a free-standing (211) film of 5 cation layers cut from antipolar orthorhombic (Pbca) ZrO2 (indexed on a 10.1 × 5.3 × 5.1 Å cell, at -3% biaxial strain, bare) was studied in one-shot HSE06 on r²SCAN+rVV10 orbitals and geometries (remark: not checked against measurements; the k-mesh can miss a band edge), where its ionisation potential averaged over the two faces equals 7.75 eV, its mean of the top- and bottom-surface EAs equals 2.17 eV and its calculated E_gap (counting any surface states) equals 5.6 eV.

A Zn atom (bonded to 4 O; 3.70 Å from the defect) at an O vacancy holding one H (charge +1; as H on metal; the missing O was bonded to 2 In and 2 Zn; nearest metals Zn at 1.9 Å, In at 2.3 Å, Zn at 2.6 Å, In at 2.7 Å and Zn at 3.1 Å) in a-InZnO (In:Zn = 1:2) was studied in r2SCAN (remark: not checked against measurements; a learned potential made the glass; without the cell's charged background, about 0.2 eV higher per unit of positive charge; with the core hole its sign may differ), where its Zn 1s binding energy shift in the initial-state approximation, relative to the Zn mean in the pristine film equals -0.04 eV and its initial-state ΔBE(Zn 1s) vs. the same atom without the defect equals -0.02 eV.